Computed values

r2SCAN+rVV10 run on clean (0001) surface of cobalt, surface Co atom (bonded to 2 H and 9 Co; 0.1 Å above the adsorbate-free surface's top heavy atom) beside reacted Si2H6 (split into H4Si2 (on Co) and 2 × H (on Co)), coverage 1.19 per nm² (remark: other products may be lower) finished: shortest bond length Co-H = 1.76 Å, longest bond length Co-H = 1.77 Å, shortest bond length Co-Co = 2.44 Å, longest bond length Co-Co = 2.47 Å